GaN (gallium nitride), nearest-neighbor In_Ga–V_Ga pair, overall spin moment 2 μB when the defect charge is -1, 1 μB when it is -2, metastable arrangement when it is -2 by HSE06 hybrid DFT (remark: the carrier changes its orbital on the way; from an extrapolated curve; such barriers missed their lab check, and real ones can be far lower) -> classical electron trapping barrier from configuration-coordinate potential energy curves, defect charge -1 before capture 0.23 eV, ΔE_b for hole capture, q = -2 (classical, from potential energy curves along the configuration coordinate) 1.38 eV
the second transition state in the aqueous cleavage of the Ge-Ge bond of Ge(OH)2F-GeH3 (a cluster model of germanium) by F⁻, 3 further explicit waters, etchant at 1 mol/L, associative path; at this point: Ge-F forms by B3LYP-D4/C-PCM -> length of the Ge–Ge bond to the leaving group 2.439 Å, absolute value of the imaginary frequency 164 1/cm, forming Ge–F bond distance 2.430 Å, ∠(forming bond, bond to LG) 163 degrees
Si vacancy with added 2 H near the interface of nitrided SiO2 on 4H-SiC(11-20), 2.2 Å into the 4H-SiC from interface 1 by HSE06 hybrid DFT (remark: one site in one model) -> total spin magnetic moment (q = -2) 0.00 μB
triclinic Ge4Se3S in P-1, Ir_Ge, ordered alloy, Wyckoff position 2i with 1 S and 2 Se neighbors at an average distance of 2.53 Å by HSE06 hybrid DFT (remark: spin-orbit coupling matters here, and is left out; less sure for a partly filled d or f shell; a charge may not be stable) -> trap level E_t − E_v (0/+) 0.68 eV, trap depth E_c − E_t (0/+) 0.78 eV, trap level E_t − E_v (-/0) 0.79 eV, trap depth E_c − E_t (-/0) 0.68 eV, trap level E_t − E_v (2-/-) 1.17 eV, trap depth E_c − E_t (2-/-) 0.30 eV